{"formula": "N_O with added H near the a-SiO2/a-InGaZnO4 interface", "case": "6.3 Å into the amorphous InGaZnO4 from interface 2", "xc": "DFT-HSE06", "remark": "one site in one model; includes a wider rearrangement of the stack; an unsure charge correction; its depth differs with its charge; the passivant doesn't stay bonded at the defect; not checked against measurements", "binding energy (positive if bound) relative to interstitial H 6.0 Å into the amorphous InGaZnO4 (Fermi level at the VBM of amorphous InGaZnO4) [eV]": 0.16, "binding energy (positive if bound) relative to interstitial H 6.0 Å into the amorphous InGaZnO4 (Fermi level at mid-gap of amorphous InGaZnO4) [eV]": 0.16}